Computed values

Al$_{3}$Ga$_{2}$NP$_{4}$(010) surface (Cm), 5.6 Å film / PBEsol / average distance from each atom to its closest neighbor: 2.150 Å / film thickness t from the outermost nuclear positions: 4.330 Å / shortest interatomic distance d$_{min}$: 1.819 Å
SnPS$_{3}$ (Pc) / rVV10 / computed widest band gap in the vicinity of the Fermi level: 1.784 eV / computed occupied-unoccupied gap: 1.784 eV